1. NaCdI3 (C2/m): SevenNet-0+D3(BJ) (machine-learned potential) volume per atom 35 Å^3/atom
2. GaBAs2 (P-4m2), at 6 GPa: HSE06 hybrid DFT theoretical minimum direct energy gap 1.299 eV
3. L12 FePt₃, +1.5% uniaxial strain along [110]: MEAM (force field) (remark: not the ground state) strain energy per atom 1.845 meV/atom, uniaxial stress (tension positive) 2.680 GPa
4. Cl₄InK₂Rb (P2/m, no. 10): DFT-LDA enthalpy of formation -1.8 eV/atom